Calculated properties

Rh3PdIn4 (space group R-3m)
functional: r2SCAN
density of states at the Fermi level: 0.74 per eV per atom

tetragonal La₂Pt₄AsP₃ (space group P4̄m2)
functional: r2SCAN
density of states at the Fermi level: 0.25 per eV per atom